When a W interstitial in monoclinic hafnium(IV) oxide (lowest-energy configuration for each charge state) is calculated with r2SCAN (remark: not checked against measurements), the (2+/+) thermodynamic transition level above the valence band edge is 3.10 eV, the rate of change with pressure of ET − EV for the (+2/+1) level is 26 meV/GPa and the pressure derivative of the (+2/+1) level depth below the conduction-band minimum is -20 meV/GPa.
We ran r2SCAN+rVV10 on the reaction O-GeF3* + H2O → O-GeF2(OH)* + HF (co-reactant's ligand exchange; following O-H* + GeF4 → O-GeF3* + HF; the grafted Ge is bonded to one O of the surface) on α-cristobalite SiO₂(101) with a single-silanol density of 4.9 nm⁻² (lateral cell size 1.63 nm²) (remark: charges from the smooth valence density) and found that its effective Bader charge at the TS geometry of the Ge atom taking part in the reaction is 2.65 e and its effective Bader charge at the TS geometry of the F atom taking part in the reaction is -0.76 e.